Simulation summary

Formula & System & Functional & Remark & Result \\
\hline
clean (110)-oriented NiAl surface & surface Ni atom (bonded to 6 Al and 4 Ni, and to B of the adsorbate; 0.1 Å below the adsorbate-free surface's top heavy atom) beside intact adsorbed BCl3, at a coverage of 1.08/nm² & r2SCAN ΔSCF on r2SCAN+rVV10 geometries & its lab check passed, but had no case like this & Ni 2p3/2 binding energy (referenced to the Fermi level, calibrated to one measured line) 853.25 eV; nickel 2p3/2 core-electron binding energy shift (ΔCEBE) from the same level in the substrate 0.38 eV; Ni 2p3/2 initial-state shift vs. the substrate line 0.33 eV; screening component of the substrate-referenced nickel 2p3/2 binding-energy shift 0.05 eV \\
pristine (010) facet of Pnma NiSi (smallest lattice constant b) & surface Ni atom (bonded to 4 Si, and to Cl of the adsorbate; 0.1 Å above the adsorbate-free surface's top heavy atom) beside reacted AlMeCl2 (split into AlCl2 (on Ni and Si) and CH3 (on Si)), at a coverage of 0.89/nm² & r2SCAN ΔSCF on r2SCAN+rVV10 geometries & its lab check passed, but had no case like this; the thin slab distorts; the surface is metastable, as it has a lower form; its calibration, in a metal, may not carry over; other products may be lower & Ni 2p3/2 binding energy (referenced to the Fermi level, calibrated to one measured line) 852.76 eV \\